r²SCAN+rVV10 with HSE06 band edges predicts that a lead vacancy in rocksalt lead selenide (Fm-3m, cubic) (at the defect's most favorable μ limit) has a formation energy for E_F in the middle of the band gap of -0.02 eV.

r²SCAN+U predicts that a RbVF4·2H2O(1 1 -1) slab (C2/c, monoclinic) (Rb-terminated, with H beneath) has an outward displacement of the outermost Rb atoms relative to the slab centre of -0.28 Å.

r2SCAN predicts that a Ta4MoC4(0 0 1) slab (I4/m, tetragonal) (Ta4MoC4-terminated, with Ta4MoC4 beneath) has an azimuthally averaged tensile surface stress of 3.5 N/m.

HSE06 predicts that a skutterudite iridium triphosphide(3 1 0) slab (Im-3, cubic) (terminated by P (out of 3 P), with 2 Ir beneath, from the bulk band edges) has an electron affinity (EA) of 3.74 eV.

r²SCAN with HSE06 band edges gives an oxygen vacancy in Ba3As2P4O16 (C2/c, monoclinic) (Wyckoff position 8f (0.18, 0.16, 0.46), at the chemical potential limit most favorable to the defect) (remark: further charges may be stable) a formation energy at the VBM for charge state +2 of -3.14 eV, a formation energy at the VBM for charge state +1 of -0.39 eV and a formation energy at the VBM for charge state 0 of 2.35 eV.

r2SCAN gives a K3Ag2F7(0 0 1) slab (Ccce, orthorhombic) (terminated by 2 F, with K3Ag2F3 beneath) an outward displacement of the outermost F atoms relative to the slab centre of -0.35 Å.

HSE06 predicts that the calcium-lithium pair (Ca_Ga–Li_Ga) in GaN (gallium nitride) has a (2−/3−) charge transition level above the VBM of 2.17 eV and a (2−/3−) charge transition level below the CBM of 1.03 eV.

r²SCAN with HSE06 band edges predicts that sulfur at the chlorine position in Sr2(CN2)Cl2 (C2/m, monoclinic) has an unpaired-spin count for q = +1 of 0.00, an unpaired-spin count for q = 0 of 1 and an unpaired-spin count for q = -1 of 0.00.